Simulation summary

## silicon substituted for cobalt at the Σ11 (113)[1-10] symmetrical tilt grain boundary in fluorite-structured CoSi2, substituting for Co 3.6 Å from the boundary plane, one antisite atom per 0.94 nm²
r2SCAN meta-GGA results
remark: not checked against measurements
ΔE_seg from a substitutional site in bulk CoSi2 (negative = attractive): 0.14 eV